Simulation summary

Ti3Cu3O8 [P4332, cubic] / r2SCAN meta-GGA (remark: the magnetic order is undecided) / largest local moment: 0.48 Bohr magnetons / saturation magnetic polarisation Js: 0.00 T